Task: estimate the DFT-r2SCAN result for an O vacancy with added NH near the a-HfO2/a-In2O3 interface (1.0 Å from interface 1 on the amorphous HfO2 side) (remark: one site in one model; shallow levels aren't counted; the passivant doesn't stay bonded at the defect; its depth differs with its charge).
Answer: stable charge with the Fermi level at the VBM of amorphous In2O3 4 e and stable charge with the Fermi level at the CBM of amorphous In2O3 0.00 e